Crystal, Space group, Case, Method, Remark, Result
(001) tetragonal GaRh2Nb2Sb surface, I-42d, "terminated by 2 Rh, with Nb2GaSb beneath, from the bulk band edges", r²SCAN, -, conduction band minimum below the vacuum level 3.99 eV
(111) cubic GdH2 surface, Fm-3m, "H-terminated, with Gd beneath", r²SCAN, -, mean of the two principal surface stresses (tension positive) 1.0 N/m
orthorhombic Hg3Rb2S4, Ibam, H(i), r²SCAN+rVV10 with HSE06 band edges, further charges may be stable, (+/−) charge transition level above the VBM 2.20 eV; (+/−) charge transition level below the CBM 0.53 eV
BaNb0.5Sn0.5O3, Pm-3m, substitutionally disordered alloy, r²SCAN, -, mixing energy 27.4 meV atom⁻¹; regular solution parameter Ω 0.547 eV per shared site; total spin moment per atom 0.08 Bohr magnetons per atom; crystal density 6.89 g/cm3; volume in excess of the Vegard's law prediction 0.6 %